* HfSeHBr (space group R3m): r2SCAN+D3(BJ) average electron effective mass 0.65 m0
* Sb4TeSe3Br4 (space group P3m1): TM average electron effective mass 0.32 m0
* ordered CdSe0.25S0.25Te0.5 (space group Aem2): WC average electron effective mass 0.07 m0
* C5FeO5 (space group C2/c), biaxially strained by -1.2% in the (100) plane: r2SCAN+rVV10 average electron effective mass 3.62 m0
* Rb5RhSeO2 (space group P4/mmm): BEEF-vdW (remark: doubtful) average electron effective mass 4.85 m0
* RbIBr2 (space group R-3m), +2.4% uniaxial strain along [0001]: HSE06 average electron effective mass 0.70 m0
* CO2 (space group Pbcn): SCAN+rVV10 average electron effective mass 0.71 m0
* Pb3P2Se6 (space group P-3), ε_[1-100] = +2%, uniaxial: PBEsol average electron effective mass 0.35 m0
* ordered In0.125Ga0.625Al0.25As (space group C2), P = 3 GPa: HSE06 average electron effective mass 0.11 m0
* ordered In0.2Al0.8As0.2Sb0.8 (space group Imm2), keeping the GaAl4AsSb4 lattice: optPBE-vdW average electron effective mass 0.18 m0
* CuGaSi2O6 (space group R3): LDA average electron effective mass 0.38 m0
* Cs2HgPo2 (space group C2/m): mTASK (remark: doubtful) average electron effective mass 0.47 m0
* CdZn5S6 (space group R3), +4.5% uniaxial strain along [11-20]: r2SCAN average electron effective mass 0.19 m0
* GaAl5SbAs5 (space group Pmm2), sheared by +1.5% between the [100] and [010] axes: HSE06 (remark: doubtful) average electron effective mass 0.29 m0
* MgSc2SiSe6 (space group R-3): r2SCAN (remark: doubtful) average electron effective mass 1.35 m0
* In2AlGaSe4 (space group P1), -0.8% biaxial strain in the (010) plane: r2SCAN average electron effective mass 0.19 m0
* Ti2NbVO8F2 (space group Cm): PBEsol average electron effective mass 1.30 m0
* Au3PSe4 (space group Pmn21): r2SCAN average electron effective mass 0.44 m0
* KTlAu2I4 (space group I222): r2SCAN (remark: doubtful) average electron effective mass 1.01 m0
* K2CdCl4 (space group C2/m): PBEsol average electron effective mass 0.42 m0
* ordered BeAl0.5Ga0.5SiP3 (space group P1): r2SCAN (remark: doubtful) average electron effective mass 0.34 m0
* Ge4SF6 (space group R3): vdW-DF-C09 average electron effective mass 0.84 m0
* Cs3RhF6 (space group C2/m), ε_[010] = +2%, uniaxial: r2SCAN (remark: doubtful) average electron effective mass 2.20 m0
* Bi4Se7S (space group Cm), -1.6% uniaxial strain along [010]: rev-vdW-DF2 average electron effective mass 0.22 m0